| Formula | Case | Theory | Remark | Result |
|---|---|---|---|---|
| P_Si at the A-type NiSi$_{2}$/Si(111) interface | 1.95·10¹⁴ at./cm² | HSE | a lone dopant may differ; an idealized interface; the same calculation in r2SCAN failed its lab check | energy relative to the main interface site (in place of Si, in the interior of Si) 0.56 eV; energy relative to the main interface site (in place of Si, in the third atomic layer of Si) 0.33 eV; energy relative to the main interface site (in place of Si, in the second atomic layer of Si) 0.04 eV; energy relative to the main interface site (in place of Si, in the first atomic layer of Si) 0.00 eV; energy relative to the main interface site (in place of Si, in the interior of NiSi2) 0.78 eV |
| crystalline NbPt gate on a-Al$_{2}$O$_{3}$, interfacial oxygen 4.5 nm⁻² | - | r2SCAN with HSE06 band edges | a learned potential made the glass; doubtful | hole barrier 3.841 eV |
| Pm-3m NiAl(110) on Pna21 ZnGeN2(010) | - | r2SCAN+rVV10 | this method failed a lab check: work of separation | work of separation 1.68 J/m² |
| Fm-3m LaSb(100) on P63mc CdS(10-10) | - | r2SCAN+rVV10 | - | shortest distance across 2.88 Å; interface dipole -0.97 eV |